Computed values

Task: estimate the DFT-r2SCAN result for beta-B2O3.
Answer: static ε_r 6.2
When B2O3 (amorphous) is measured, the static permittivity is 3.2 (trace sodium oxide impurity).

Q: What does r2SCANh give for BaTi2O3F4 (space group C2/m)?
A: The static ε_r is 29.7.

Task: estimate the r2SCAN+U, with HSE06's ε∞ result for NaFePO4 (space group Pnma).
Answer: static ε_r 10.5

Q: What does DFT-r2SCAN give for Cs2HfWB2O9 (space group P2_12_12_1)?
A: The static ε_r is 7.4.

Task: estimate the DFT-r2SCAN result for LiYMgMoN4 (space group Pc).
Answer: static ε_r 12.5

Q: What does r2SCANh give for ZnSnS2 (space group P63mc)?
A: The static ε_r is 15.6.

Task: estimate the DFT-r2SCAN result for LuPO4 (space group P6_222).
Answer: static ε_r 9.9

Task: estimate the DFT-r2SCAN result for β-Al2TiO5 (space group Cmcm).
Answer: static ε_r 14.3

Q: What does r2SCAN+rVV10 give for InSi2P (space group Pmn2_1)?
A: The static ε_r is 12.6.

Task: estimate the r2SCAN+rVV10 result for BaSb2F12 (space group P-1).
Answer: static ε_r 5.8

Q: What does r2SCAN, with HSE06's ε∞ give for YTiRuO6 (space group Pna2_1)?
A: The static ε_r is 39.2.

Q: What does B3LYP give for NaScTi15O32 (space group Pmm2)?
A: The static ε_r is 26.2.

Q: What does DFT-PBEsol give for LiBa3Nb2O5(BO3)2F (space group Amm2)?
A: The static ε_r is 48.1.

Task: estimate the DFT-r2SCAN result for RuTa2O6 (space group P4_2/mnm).
Answer: static ε_r 46.3

Q: What does DFT-r2SCAN give for ordered Mg0.25Zn0.75O (space group Pm-3m)?
A: The static ε_r is 19.5.

Task: estimate the DFT-r2SCAN result for 12H AlON polytypoid (Al6O3N4) (space group P6_3/mmc).
Answer: static ε_r 11.9